First-principles data

We ran DFT-HSE06 on BHfPt3 in Pm-3m (lattice parameters set to HfRh3B values) and found that its calculated VBM–CBM gap is 0.00 eV.